First-principles data

formula, symmetry, system, functional, remark, surface energy σ [J m⁻²]
(010)-oriented LaHfTa5Mo3 surface, Cmcm, -, r2SCAN, -, 0.6
(112)-oriented ThCr2Si2-type BaPd2As2 surface, -, -, r²SCAN+rVV10, -, 0.8
(10-13)-oriented CaZnSi surface, P6_3/mmc, -, r2SCAN, -, 1.1
(100)-oriented Li3B8N9 surface, Cm, -, r²SCAN+rVV10, may be polar, 0.7
(100)-oriented YO surface, Fm-3m, -, r²SCAN+rVV10, -, 1.0
(011)-oriented AcAlSi surface, Imma, -, r2SCAN, -, 1.0
(001)-oriented ZrPt surface, Pmma, -, r²SCAN+rVV10, -, 2.0
(110)-oriented Y3Th5Ru8 surface, Pm-3m, -, r²SCAN+rVV10, -, 1.6
AlN, F-43m, (331) surface, r²SCAN+rVV10, may be polar, 3.5
LaIrGe, P4/nmm, (001) surface, r2SCAN, -, 0.4
Ca6GaSbO2, Fm-3m, (100) surface, r2SCAN, -, 0.9
(001)-oriented BaZnSi surface, P4/nmm, -, PBE, -, 0.2
KInCl2, Cmcm, (151) surface, r²SCAN+rVV10, -, 0.2
(114)-oriented MgAu3 surface, I4/mmm, -, r2SCAN, -, 0.9
(103)-oriented ErPt2Si2 surface, I4/mmm, -, r2SCAN, -, 1.2
(001)-oriented SrRhGa surface, I4/mmm, -, r²SCAN+rVV10, -, 0.4
(001)-oriented CsPaO3 surface, C2/m, a different cut, r²SCAN+rVV10, may be polar, 0.8
B2 TiZn, Pm-3m, (110) surface, r²SCAN+rVV10, -, 2.3
(10-1)-oriented TlPb2Cl4F3 surface, C2/m, -, r²SCAN+rVV10, perhaps lowered by a distortion, 0.2
(100)-oriented BaIrP surface, P2_13, -, r²SCAN+rVV10, -, 1.2
(11-20)-oriented TaReO6 surface, R3, -, r²SCAN+rVV10, -, 1.1
(331)-oriented Os2TiSi surface, Fm-3m, -, r2SCAN, -, 3.2
(0001)-oriented Mo2CBi2 surface, P6_3/mmc, -, r2SCAN, -, 0.0
(11-21)-oriented ThRh3Si2 surface, P6/mmm, -, r²SCAN+rVV10, -, 1.9
(111)-oriented fluorite-type CoSi2 surface, -, spin polarisation off, PBE, -, 1.4
(101)-oriented Mg2Pt surface, Pnma, -, r2SCAN, -, 1.0
Nd2O2Se, I4/mmm, (001) surface, r2SCAN, may be polar, 2.0
(112)-oriented Pt5SnP surface, P4/mmm, -, r2SCAN, -, 1.1
(10-10)-oriented Cd3I2 surface, P-3m1, -, r²SCAN+rVV10, -, 0.1
(301)-oriented PbS2 surface, I4/mcm, -, r²SCAN+rVV10, -, 0.5
(001)-oriented CsThOs4P4 surface, P4/mmm, a different cut, PBE, -, 0.4
(10-10)-oriented NiAs-type PtPb surface, -, -, r2SCAN, -, 0.7